DyTl (space group #221); derived from VASP (r²SCAN), and from the RPA on the lowest face (on RPBE's orbitals, with r²SCAN's relaxation); ratio of shear modulus times atomic spacing to surface energy by the RPA: 5.69
AlB2-type hafnium diboride; derived from our DFT code (r²SCAN), and from the RPA on the lowest face (on RPBE's orbitals, with r²SCAN's relaxation); ratio of shear modulus times atomic spacing to surface energy by the RPA: 16.4
Zr$_{2}$CuSb$_{3}$ (space group #115); derived from our DFT code (r²SCAN+rVV10), and from the RPA on the lowest face (on RPBE's orbitals, with r²SCAN+rVV10's relaxation); ratio of shear modulus times atomic spacing to surface energy by the RPA: 15.4
ScCu$_{4}$Al (space group #65); derived from our DFT code (r²SCAN), and from the RPA on the lowest face (on RPBE's orbitals, with r²SCAN's relaxation); ratio of shear modulus times atomic spacing to surface energy by the RPA: 8.3
α-diplatinum silicide; derived from our DFT code (r²SCAN), and from the RPA on the lowest face (on RPBE's orbitals, with r²SCAN's relaxation); ratio of shear modulus times atomic spacing to surface energy by the RPA: 11.3
fluorite-type cobalt disilicide; derived from our DFT code (r²SCAN), and from the RPA on the lowest face (on RPBE's orbitals, with r²SCAN's relaxation); ratio of shear modulus times atomic spacing to surface energy by the RPA: 10.6
CsCl-type ScIr; derived from our DFT code (r²SCAN), and from the RPA on the lowest face (on RPBE's orbitals, with r²SCAN's relaxation); ratio of shear modulus times atomic spacing to surface energy by the RPA: 8.9
Tb2OsAl4Si2 (space group I4/mmm); derived from our DFT code (r²SCAN), and from the RPA on the lowest face (on RPBE's orbitals, with r²SCAN's relaxation); ratio of shear modulus times atomic spacing to surface energy by the RPA: 15.2
Ca2CuGe (space group Amm2); derived from our DFT code (r²SCAN), and from the RPA on the lowest face (on RPBE's orbitals, with r²SCAN's relaxation); ratio of shear modulus times atomic spacing to surface energy by the RPA: 11.8
FeSi-type PtAl; derived from our DFT code (r²SCAN), and from the RPA on the lowest face (on RPBE's orbitals, with r²SCAN's relaxation); ratio of shear modulus times atomic spacing to surface energy by the RPA: 11.3
LaCu$_{2}$Ga$_{3}$ (space group #191); derived from our DFT code (r²SCAN), and from the RPA on the lowest face (on RPBE's orbitals, with r²SCAN's relaxation); ratio of shear modulus times atomic spacing to surface energy by the RPA: 11.2
Re$_{2}$Al (space group #139); derived from our DFT code (r²SCAN), and from the RPA on the lowest face (on RPBE's orbitals, with r²SCAN's relaxation); ratio of shear modulus times atomic spacing to surface energy by the RPA: 12.1
HfNiAu (space group #107); derived from our DFT code (r²SCAN), and from the RPA on the lowest face (on RPBE's orbitals, with r²SCAN's relaxation); ratio of shear modulus times atomic spacing to surface energy by the RPA: 8.42
Zr$_{3}$Zn (space group #139); derived from our DFT code (r²SCAN), and from the RPA on the lowest face (on RPBE's orbitals, with r²SCAN's relaxation); ratio of shear modulus times atomic spacing to surface energy by the RPA: 5.92